| Formula | Space group | Case | Method | Result |
|---|---|---|---|---|
| CaCu3Tc4O12 | Im-3 | - | r2SCAN+U+rVV10, by a search for non-collinear orders | total magnetization from a noncollinear calculation 1.64 μB per formula unit |
| Mg2WFe | F-43m | - | DFT-r2SCAN | magnetic moment 0.00 μ_B/atom |
| C2 N7 Nb1 Ta2 Zr6 | R-3m | (01-15) surface plane | DFT-r2SCAN | surface energy σ 2.18 J m⁻² |
| Ag1 Au1 C1 F6 | P2$_1$ | - | r2SCAN+rVV10 | magnetic moment 0.01 μ_B/atom |
| MgMnScO4 | C2/c | - | r2SCAN+U | calculated direct gap E$_g$^dir 2.12 eV |
| Mn3 Ti2 Zr3 | R3m | - | DFT-r2SCAN | density 6.12 g/cm³; decomposition energy (negative if stable) 28 meV per atom; crystal binding energy relative to isolated atoms 4.58 eV/atom; D(E$_F$) 0.83 per eV per atom |
| VMn4FeC2 | P-1 | - | DFT-r2SCAN | average volume per atom 10.4 Å³ per atom |
| Au3 La1 Ni2 Sb4 | R-3m | - | r2SCAN+rVV10 | magnetic moment 0.00 μ_B/atom |